| crystal | symmetry | system | theory | remark | result | lab value |
|---|---|---|---|---|---|---|
| Ti$_{4}$C$_{3}$ | R$\bar{3}$m | - | PBEsol | - | cell parameter a 3.515 Å; lattice parameter c 24.22 Å | - |
| Ga$_{2}$BAs$_{3}$ | Cmc2$_{1}$ | - | MACE-MPA-0 (machine-learned potential) | - | V/N 20 Å^3/atom | - |
| ZnMgO$_{2}$ | Pmn2$_{1}$ | Li$_\text{Zn}$, 1 in 8 | PBE | - | energy of substitution 0.8 eV | - |
| (100)-oriented PbFCl-type LaOCl surface | - | 4.1 Å film | PBE+D3(BJ) | - | IP 6.9 eV | - |
| NbTaTiC$_{3}$ | I4mm | neutral V$_\text{Ti}$, 30-atom cell, from the pure elements | r2SCAN | - | defect formation enthalpy ΔH$_{f}$ 5.8 eV | - |
| MgSn3O4 | I4mm | sheet, 1 layer | MACE-MPA-0+D3(BJ) (machine-learned potential) | - | formation enthalpy -1.6 eV per atom | - |
| (100)-oriented orthorhombic NiSi surface | Pnma | 7.6 Å film | AM05 | - | calculated energy band gap 0.0 eV | bulk NiSi (Pnma): band gap 0 eV (metallic, no gap) |
| (110)-oriented InP surface | - | 8.4 Å film | PBE | - | E$_{vac}$ − E$_{CBM}$ 4.0 eV | electron affinity 4.38 eV (single crystal, (110) face, photoelectric threshold minus gap) |
| NaCu4SO3 | P3m1 | - | SCAN | - | electronic DOS in a window of about ±0.4 eV centered on the Fermi energy 0.352 states/eV per atom | - |
| Sn$_{2}$KCl$_{5}$ | I4/mcm | - | HSE06 | - | calculated energy band gap 3.8 eV | - |
| NbZrC$_{2}$ | R$\bar{3}$m | - | optB88-vdW | doubtful: it includes the strain energy of another functional's geometry | formation enthalpy -0.9 eV per atom | - |
| (100)-oriented AuRbI$_{3}$ surface | C2/m | 11.7 Å film | r2SCAN | - | mean NN distance 2.850 Å; extent of the slab's atomic coordinates along the surface normal 11.45 Å; shortest interatomic distance 2.591 Å | - |